| crystal | system | functional | theoretical Γ–Γ electronic gap with 68 membrane atoms per supercell [eV] |
|---|---|---|---|
| single HCl molecule on freestanding monolayer h-BN with a pore formed by removing one N atom and its three neighbors and replacing the 6 edge atoms with O | at its physisorption site | r²SCAN+rVV10 | 5.41 |